Simulation summary

hybrid DFT (HSE06) gives ScCuSrS3 (space group Cmcm) an atomic volume of 20.1 Å^3/atom.

DFT (r2SCAN) gives PbGaZr4C2 (space group P-6m2) an atomic volume of 17.8 Å^3/atom.

DFT (r2SCAN) predicts that LaNiGa3 (space group Pmma) (no spin) has an atomic volume of 19.1 Å^3/atom.

DFT (r2SCAN) gives pyrochlore Dy2Ge2O7 an atomic volume of 11.1 Å^3/atom.

DFT (r2SCAN) gives K2Nb3Se6 (space group P63/mcm) an atomic volume of 24.6 Å^3/atom.

DFT (r2SCAN) gives Al2MoTiSi2 (space group P4/mmm) an atomic volume of 14.7 Å^3/atom.

r2SCAN+U predicts that MnV2(PO4)2 (space group P21/c) has an atomic volume of 11.8 Å^3/atom.

r2SCAN+rVV10 predicts that MgRb2Cl4 (space group I4/mmm) has an atomic volume of 28.2 Å^3/atom.

DFT (r2SCAN) predicts that In10MgSe8S8 (space group R-3m) has an atomic volume of 24.8 Å^3/atom.

DFT (r2SCAN) predicts that Mg6Ca2BaN6 (space group P-31m) has an atomic volume of 14.1 Å^3/atom.

DFT (r2SCAN) predicts that TaHfP2 (space group Pmmn) has an atomic volume of 16.5 Å^3/atom.

DFT (r2SCAN) gives AlCo2Pa (space group Fm-3m) an atomic volume of 16.0 Å^3/atom.

DFT (r2SCAN) predicts that Co2AgO4 (space group P2/m) has an atomic volume of 11.9 Å^3/atom.

DFT (r2SCAN) gives Y2Mg3Ge3O12 (space group I41/acd) an atomic volume of 11.3 Å^3/atom.

r2SCAN+rVV10 gives Hg3As4O12I2 (space group P-1) an atomic volume of 15.8 Å^3/atom.

DFT (r2SCAN) predicts that Ba3WN4 (space group Pbca) has an atomic volume of 21.7 Å^3/atom.